Computed values

Li2SrBi2 (P4/nmm) by HSE06 → calculated energy band gap 0.0 eV
Tl₂GeS₃ (P1̄, #2) by HSE06 → calculated energy band gap 2.4 eV; vs experiment: band gap 2.3 eV
FeGeO3 clinopyroxene (C2/c) by HSE06 → calculated energy band gap 1.8 eV
RbBiCdTe₃ (Cmcm, #63) by HSE06 → calculated energy band gap 1.3 eV